Calculated properties

Crystal; Space group; Case; Theory; Mean atomic volume [A^3/atom]
K1 O8 Rb2 Ta1; #121; -; PBEsol; 16.0
ordered HgSe0.25Te0.75; #160; +1% [0001] uniaxial strain; AM05; 33.7
ordered InSe0.75S0.25; #156; -; PBE+D3; 29.6
In5N2P3; Cm; -3% biaxial strain in the (11-20) plane; PBEsol; 20.5